{"compound": "the second transition state in the aqueous cleavage of the Si-Si bond of Si(OH)3-SiH3 (a cluster model of silicon) by OH⁻", "system": "no further explicit waters, etchant at 1 mol/L, associative path; at this point: Si-Si breaks", "method": "ωB97M-V/SMD//B3LYP-D4", "Si-Si WBO (bond to leaving group)": 0.45, "net atomic charge of the silicon centre from intrinsic atomic orbitals [e]": 1.76, "partial charge on the leaving silicon from intrinsic atomic orbital analysis [e]": -0.13}
{"compound": "zinc-blende GaP", "system": "interstitial Ga (Ga_i), charge +2, spin 1/2, about Td symmetry, nucleus: P with 5 Ga at 2.41 to 2.46 Å, 2.41 Å from the atom with the most spin, mean of 4 alike", "method": "r2SCAN on HSE06 geometries", "remark": "the isotropic part lacks core polarization", "³¹P isotropic hyperfine interaction a_iso [MHz]": 76.7, "axial hyperfine parameter b of phosphorus-31 (with A∥ = a + 2b) [MHz]": 5.70}
{"compound": "hydrolytic Si–N scission by the acid H3O⁺(aq) in a Si(NHSiH3)F2-NHSiH3 cluster representing silicon nitride", "system": "3 added explicit waters, c(etchant) = 1 mol/L, associative path instead of the lowest path located", "method": "ωB97M-V/SMD//B3LYP-D4", "remark": "this method missed its lab check; ωB97M-V's Si-N barriers are far below those from measured etch rates", "activation free energy at 25 °C (largest rise from the reactants or any earlier minimum) [kJ mol⁻¹]": 59.0}
{"compound": "hydrolysis of the Sn–O bond in the SnO2 cluster model Sn(OH)3-OSn(OH)3 by H2O in aqueous solution", "system": "extra explicit H2O: 2, medium: pure water, reaction: hydrolysis", "method": "ωB97M-V/SMD//B3LYP-D4", "remark": "this method missed its lab check; in ωB97M-V/SMD it lies below a neighboring minimum, so is no barrier from that side; includes the metal's uptake of water; the metal may hold too few waters; forms with a further bridge, which can be much lower, were left out", "Gibbs energy of the activated complex for tin–oxygen bond rupture minus that of the isolated reactants at 25 °C [kJ mol⁻¹]": -31.5}
{"compound": "clean Si-Co-Si trilayer-terminated CoSi2(111)", "system": "surface Co atom (bonded to 7 Si, and to Mg of the adsorbate; 0.6 Å below the adsorbate-free surface's top heavy atom) beside intact adsorbed MgCp2, adsorbate coverage of 0.91 per nm²", "method": "r2SCAN ΔSCF on r2SCAN+rVV10 geometries", "remark": "its lab check passed, but had no case like this; partly dissociated, with a bond stretched by over 18%; its calibration, in a metal, may not carry over", "Fermi-referenced Co 2p3/2 XPS binding energy calibrated to a single measured peak [eV]": 778.53}
{"compound": "RuAl", "space_group": "Pm-3m", "system": "off-center C on Al's site", "method": "RPBE", "remark": "not checked against measurements", "formation energy above that of the most favorable C site, at the Ru-rich extreme where the formation energy of a native defect falls to zero [eV]": 0.91, "formation energy above that of the most favorable C site, at the Al-rich extreme where the formation energy of a native defect falls to zero [eV]": 1.95, "ΔE_f relative to the most stable C site (midpoint chemical potentials) [eV]": 1.43}
{"compound": "m-HfO2", "system": "complex of a N-for-O substitution and a Sc-for-Hf substitution (NO–ScHf), charge +1, at a 3-fold site of O, C1 symmetry, local vibrational mode: the only one, mainly a stretch of O-N", "method": "r2SCAN", "remark": "its lab check passed, but had no case like this", "isotopic shift in harmonic frequency on replacing the defect's ¹⁴N with ¹⁵N [cm-1]": -17.9, "harmonic isotopic shift on replacing ¹⁶O with ¹⁸O at a site 1.40 Å from the defect's N [cm-1]": -23.3}
{"compound": "interstitial O2 molecule in a-InGaZnO of composition In:Ga:Zn = 4:1:1", "system": "site: beside a void, species at charge 0: triplet O2, metal bonds: none for one O and In at 2.48 Å for the other, Fermi level: CBM, reference: O2 gas", "method": "DD-PBE0", "remark": "a learned potential made the glass; not checked against measurements, and a related check on crystals missed; without dispersion; one site in one model; includes a lasting rearrangement of the glass", "defect formation energy, q = -1 [eV]": 0.60, "defect formation energy, q = -2 [eV]": 0.03}